Calculated properties

Task: estimate the r2SCAN result for an O atom (bonded to 1 In, 1 Ga and 2 Zn; 3.20 Å from the defect) at an O vacancy holding two H (charge 0; as two H on metals; the missing O was bonded to 3 In and 1 Ga; nearest metals Ga at 1.7 Å, In at 2.1 Å, In at 2.3 Å, In at 2.6 Å and Zn at 3.4 Å) in glassy InGaZnO4 (remark: such values missed their lab check; a learned potential made the glass).
Answer: nuclear quadrupole coupling constant C_Q of ¹⁷O -2.95 MHz and asymmetry parameter η of the electric field gradient tensor 0.86